{"compound": "AgNiSr3", "space_group": "#12", "system": "(110) slab, film 12.0 angstroms in thickness", "method": "r²SCAN", "computed Eg [eV]": 0.00}
{"compound": "PbGeO4", "space_group": "Pnc2", "method": "TM", "computed Eg [eV]": 0.40}
{"compound": "Sc3SeS2", "space_group": "#71", "system": "(100) slab, film 5.5 angstroms in thickness", "method": "HSE06", "computed Eg [eV]": 0.00}
{"compound": "Fe2CaSiP", "system": "film, in (100) orientation,, ~8 Å thick, outermost Ca replaced by Sr", "method": "PBEsol", "computed Eg [eV]": 0.00}
{"compound": "AgNiSc2", "space_group": "#123", "system": "(110) slab, film 4.5 angstroms in thickness", "method": "HSE06", "computed Eg [eV]": 0.00}
{"compound": "FeNbTa2Zr2", "space_group": "#12", "method": "WC", "computed Eg [eV]": 0.00}
{"compound": "Ba4SbBiO", "space_group": "#107", "system": "(100) slab, film 13.0 angstroms in thickness", "method": "r²SCAN", "computed Eg [eV]": 0.00}
{"compound": "Al2TbGe2", "space_group": "#164", "method": "HISS", "computed Eg [eV]": 0.00}